DFT results

## O16 Sc5 Sr4 Y3 [Pm]
SevenNet-l3i5 (machine-learned potential) results
alloy formation enthalpy from the Pnma parent compounds SrY$_{2}$O$_{4}$ and SrSc$_{2}$O$_{4}$: 16.52 meV atom⁻¹